Compound & Method & Remark & Result \\
\hline
the Σ21 (541)[-111] symmetric tilt grain boundary in bcc Mo & GGA-PBEsol & the same calculation in r2SCAN missed its lab check & grain boundary energy 1.910 J/m² \\
Σ11 (441)/(-2-25)[1-10] asymmetric tilt grain boundary in CsCl-type RhAl & r²SCAN & not checked against measurements & grain boundary energy 1.636 J/m²; excess volume per area 0.55 Å \\
Σ3 [1$\bar{1}$0] (44$\bar{5}$)_1/($\bar{2}$$\bar{2}$7)_2 asymmetric tilt boundary in a bcc W bicrystal & GGA-PBEsol & the same calculation in r2SCAN missed its lab check & grain boundary energy 1.143 J/m² \\
[1$\bar{1}$0] asymmetric tilt boundary Σ9 (771)/($\bar{5}$$\bar{5}$7) in fcc-Al & GGA-PBEsol & the same calculation in r2SCAN missed its lab check & grain boundary energy 0.510 J/m² \\
the Σ99 (771)[1-10] symmetric tilt grain boundary in fcc Rh & RPBE & the same calculation in r2SCAN missed its lab check; a lower structure may exist; may depend on the cell's size & grain boundary energy 1.021 J/m² \\
Σ9 (111)/(-1-15)[1-10] asymmetric tilt grain boundary in CsCl-type IrAl & GGA-PBEsol & not checked against measurements & grain boundary energy 1.535 J/m² \\
the Σ11 (332)[1-10] symmetric tilt grain boundary in fcc Cu & RPBE & the same calculation in r2SCAN missed its lab check & grain boundary energy 0.631 J/m² \\
82° asymmetric boundary joining the ($\bar{5}$ 5 $\bar{6}$) and (2 1 $\bar{1}$) faces of two theta-CuAl$_2$ grains & r²SCAN & not checked against measurements; sensitive to the k-points & grain boundary energy 0.31 J/m² \\
Σ5(670)/(9$\bar{2}$0)[001] asymmetric tilt GB in fcc Ir & RPBE & the same calculation in r2SCAN missed its lab check & grain boundary energy 1.670 J/m² \\
Σ35 (513)[11-2] symmetric tilt grain boundary in rock-salt HfN & r²SCAN & not checked against measurements & grain boundary energy 1.966 J/m²; excess volume per area 0.62 Å \\
(22$\bar{4}$3)[1$\bar{1}$00] symmetric tilt grain boundary in hcp Ru & RPBE & the same calculation in r2SCAN missed its lab check & grain boundary energy 1.931 J/m² \\
the Σ5 (310)[001] symmetric tilt grain boundary in CsCl-type RuAl & r²SCAN & not checked against measurements & grain boundary energy 1.424 J/m²; excess volume per area 0.25 Å \\
Σ3 [1$\bar{1}$0] (110)_1/(114)_2 asymmetric tilt boundary in a bcc Ta bicrystal & RPBE & the same calculation in r2SCAN missed its lab check; may depend on the cell's size & grain boundary energy 0.993 J/m² \\
MoSi$_2$ (C11b), (314) twin boundary & GGA-PBEsol & not checked against measurements & grain boundary energy 2.096 J/m² \\
Σ = 25 [001] symmetrical tilt boundary with a (710) boundary plane in b.c.c. iron & r²SCAN & this method missed its lab check; r2SCAN probably overstates its magnetism & grain boundary energy 1.051 J/m²; excess volume per area 0.23 Å \\
asymmetric 46.8° grain boundary (1 -12 8)/(14 -3 2) (Σ19) in L12 Al3Sc & r²SCAN & not checked against measurements & grain boundary energy 1.04 J/m² \\
Σ5 (310)[001] symmetric tilt grain boundary in diamond-cubic Si & RPA & not checked against measurements; a coarse k-mesh & grain boundary energy 0.451 J/m² \\
Σ17 (410)[001] symmetric tilt grain boundary in fluorite NiSi2 & GGA-PBEsol & not checked against measurements; a lower structure may exist & grain boundary energy 1.102 J/m² \\
the (32-51) twin boundary in WC-type TaN & RPBE & not checked against measurements & grain boundary energy 2.548 J/m² \\